## the first transition state in the aqueous cleavage of the Ga-N bond of GaF2(H2O)-NHGa(OH)2(H2O) (a cluster model of GaN) by H2O2 (keeping its O-O bond), 3 further explicit waters, etchant at 1 mol/L, a path on which the metal first binds the new group; at this point: 2 Ga-O bonds form and H transfer
ωB97M-V/SMD//B3LYP-D4 results
Ga-N Wiberg bond order (bond to the leaving group): 0.54
intrinsic atomic orbital charge on the central Ga: 1.37 e
intrinsic atomic orbital charge on the leaving N: -0.94 e
Ga-O Wiberg bond order (forming bond): 0.11